Computed values

PBE run on NiCuAl3 [P3m1], (11-20) surface, 8.1 Å film finished: density of states within about 0.2 eV of the Fermi level = 0.324 states/eV per atom
LDA run on CuAl5, (001) film, about 13 Å thick ({111} on the underlying cubic axes) finished: density of states within about 0.2 eV of the Fermi level = 0.384 states/eV per atom
PBE run on AlTi [P-6m2, hexagonal], (11-20)-oriented surface, d_slab = 5.8 Å finished: density of states within about 0.2 eV of the Fermi level = 0.710 states/eV per atom
PW91 run on W, slab cut parallel to the (111) plane, roughly 7 Å in thickness, outermost W sites occupied by Ta (remark: doubtful) finished: density of states within about 0.2 eV of the Fermi level = 0.571 states/eV per atom
PW91 run on B27 BFe, (001)-oriented surface, d_slab = 8.0 Å finished: density of states within about 0.2 eV of the Fermi level = 0.693 states/eV per atom, spin polarisation near the Fermi level = -39.23 %, largest spin moment on one atom = 1.910 μB
PBEsol run on Al4CuRh [I422, tetragonal], (100)-oriented surface, d_slab = 9.0 Å (remark: doubtful) finished: density of states within about 0.2 eV of the Fermi level = 0.405 states/eV per atom
r2SCAN run on K [Im-3m, cubic], (111)-oriented surface, d_slab = 12.0 Å (remark: doubtful) finished: density of states within about 0.2 eV of the Fermi level = 0.838 states/eV per atom
PBE+D3(BJ) run on MoS2TaTe2 [Cm, monoclinic], freestanding sheet, 2-layer slab finished: density of states within about 0.2 eV of the Fermi level = 0.734 states/eV per atom
MS2 run on Al2Cu, slab cut parallel to the (110) plane, roughly 12 Å in thickness, outermost Al sites occupied by Pt finished: density of states within about 0.2 eV of the Fermi level = 0.309 states/eV per atom
PBE run on ordered Ta0.25Nb0.75Ru [Cmmm, orthorhombic], (010)-oriented surface, d_slab = 12.0 Å finished: density of states within about 0.2 eV of the Fermi level = 0.898 states/eV per atom
LDA run on Si2Zr3, slab cut parallel to the (100) plane, around 11 Å in thickness finished: density of states within about 0.2 eV of the Fermi level = 0.987 states/eV per atom
PBEsol run on Co2PtAl [Pmmm], (110) surface, 8.5 Å film finished: density of states within about 0.2 eV of the Fermi level = 1.305 states/eV per atom, spin polarisation near the Fermi level = -65.31 %, largest spin moment on one atom = 1.464 μB
PBE run on W2MoTaN4 [P3m1], (11-20) surface, 5.8 Å film finished: density of states within about 0.2 eV of the Fermi level = 0.550 states/eV per atom
PBEsol run on CoFe [Pm-3m, cubic], (110)-oriented surface, d_slab = 9.9 Å finished: density of states within about 0.2 eV of the Fermi level = 0.669 states/eV per atom, spin polarisation near the Fermi level = -56.41 %, largest spin moment on one atom = 2.834 μB
PBEsol run on AuCu2Ni6Sn3 [P-3m1, trigonal], (10-10)-oriented surface, d_slab = 3.6 Å finished: density of states within about 0.2 eV of the Fermi level = 0.629 states/eV per atom
LDA run on Cu3Ti-type Cu3Sn, (100)-oriented surface, d_slab = 6.4 Å finished: density of states within about 0.2 eV of the Fermi level = 0.368 states/eV per atom
PBE run on NiSb2Sn [R3m, rhombohedral] finished: density of states within about 0.2 eV of the Fermi level = 0.612 states/eV per atom, mean Fermi velocity = 5.807 10⁵ m/s
AM05 run on Ag, (111)-oriented surface, d_slab = 14.4 Å finished: density of states within about 0.2 eV of the Fermi level = 0.315 states/eV per atom
PBE run on NbO4V [I-4m2, tetragonal], (100)-oriented surface, d_slab = 5.8 Å (remark: doubtful) finished: density of states within about 0.2 eV of the Fermi level = 0.236 states/eV per atom, spin polarisation near the Fermi level = 56.54 %
PBEsol run on La3Pb7 [Cmmm], (100) surface, 7.1 Å film (remark: doubtful) finished: density of states within about 0.2 eV of the Fermi level = 0.746 states/eV per atom
PW91 run on MoS4Ta [Pm, monoclinic], freestanding sheet, 2-layer slab finished: density of states within about 0.2 eV of the Fermi level = 0.468 states/eV per atom
PBE run on potarite (HgPd) finished: density of states within about 0.2 eV of the Fermi level = 0.249 states/eV per atom, mean Fermi velocity = 9.958 10⁵ m/s
PBEsol run on CdHf4Pt [C2/m, monoclinic], (100)-oriented surface, d_slab = 11.5 Å finished: density of states within about 0.2 eV of the Fermi level = 1.198 states/eV per atom
PBEsol run on RhRu2 [C2/m, monoclinic], (001)-oriented surface, d_slab = 6.1 Å finished: density of states within about 0.2 eV of the Fermi level = 1.408 states/eV per atom